Computed values

* intermetallic AlNi2In (No. 194): DFT (PBEsol) density of electronic states g(E) within roughly 0.2 eV on either side of the Fermi level 0.441 states/eV per atom, Voigt–Reuss–Hill shear modulus 73.41 GPa, Young's modulus (Voigt–Reuss–Hill average) 187.8 GPa, C11 250.7 GPa, C12 102.5 GPa, C13 88.04 GPa
* zirconium ruthenium silicide ZrRu2Si (No. 225), -3% [001] uniaxial strain, lateral dimensions fixed: evGW0@r2SCAN calculated bandgap 0.43 eV
* Ba3Sb2O8 (No. 166), -2.4% isotropic strain within the (0001) plane: r2SCAN+rVV10 strain-induced change in total energy 7.355 meV/atom, ⟨σ_∥⟩ (tension positive) -2.971 GPa
* intermetallic W5MoAl2 (No. 115): DFT (PBEsol) electrical resistivity at 300 K 22.8 μΩ cm
* InB4PAs4 (No. 82): DFT (PBEsol) bulk modulus 118 GPa
* yttrium copper selenide YCuSe2 (No. 10): r2SCAN meta-GGA m_e* 0.37 m_0
* potassium cadmium phosphide KCdP (No. 187): DFT-LDA calculated bandgap 0.36 eV
* RbAlSbH (No. 160): AK13 m_e* 0.21 m_0
* intermetallic Ga4Sn (No. 12): OFR2 average volume per atom 20.5 Å³ per atom
* intermetallic TaCu3 (No. 123): r2SCAN meta-GGA density of electronic states g(E) within roughly 0.4 eV on either side of the Fermi level 1.255 states/eV per atom, maximum phonon frequency at Γ (simulation cell) 180.2 cm^-1
* intermetallic Ti6Nb2VZn3 (No. 65): r2SCAN+SOC average volume per atom 16.0 Å³ per atom
* InSnO3 (P-31m): HSE06+D3(BJ) calculated lowest direct bandgap 2.673 eV, reciprocal of the direction-averaged inverse hole effective mass 0.751 m_0, Voigt–Reuss–Hill shear modulus 31.55 GPa, Young's modulus (Voigt–Reuss–Hill average) 85.73 GPa, C11 184.6 GPa, C12 77.74 GPa